Calculated properties

Na₃N (sodium nitride) (Pm3̄m)
functional: r2SCAN meta-GGA
density: 1.32 g/cm³
energy above competing phases: 248 meV/atom
cohesive energy: 1.81 eV/atom
states at Fermi level: 0.11 per eV per atom

B2 Ce1 Ir3 (P6/mmm)
functional: GGA-PBE
density: 14.86 g/cm³
energy above competing phases: -17 meV/atom
cohesive energy: 7.14 eV/atom
states at Fermi level: 0.74 per eV per atom

B2 Mn1 W2 (P4/mbm)
functional: GGA-PBEsol
density: 14.19 g/cm³
states at Fermi level: 0.44 per eV per atom

Fe1 Mn1 O3 (P1̄)
functional: r2SCAN+U
density: 5.17 g/cm³
energy above competing phases: 20 meV/atom
measured: Fe1 Mn1 O3 (bixbyite, Ia-3): density 4.945 g/cm³

Fe2 Sc1 (I4/mmm)
functional: r2SCAN meta-GGA
density: 5.56 g/cm³
energy above competing phases: 182 meV/atom
cohesive energy: 4.44 eV/atom
states at Fermi level: 0.60 per eV per atom

Na3FeF6 (P21/c)
functional: GGA-PBE
density: 3.01 g/cm³
energy above competing phases: -23 meV/atom
cohesive energy: 4.08 eV/atom

Bi2FeAlO6 (R3)
functional: GGA-PBE
density: 8.07 g/cm³
energy above competing phases: 72 meV/atom
cohesive energy: 4.81 eV/atom

SrNiO₃ (strontium nickelate) (Pnma)
functional: r2SCAN meta-GGA
density: 5.36 g/cm³
energy above competing phases: -76 meV/atom
cohesive energy: 4.95 eV/atom